Calculated properties

SrHOI (Pnma), (010) surface, 10.5 Å film; MACE-MPA-0 (machine-learned potential); surface energy 0.47 J/m²
hafnium tantalum nitride (Hf4TaN4) (I4/m), (0 0 1) facet, 6.8 Å film; r2SCAN; surface energy 1.79 J/m²
zirconium carbide (Zr3C2) (R-3m), (11-20) facet, 8.3 Å film; HSE06 (remark: doubtful: it includes the strain energy of another functional's geometry); surface energy 2.68 J/m²
ordered Ga0.5Al0.5Sb(1 0 0) surface (Pmn2_1), 13.0 Å film; HSE06; surface energy 0.51 J/m²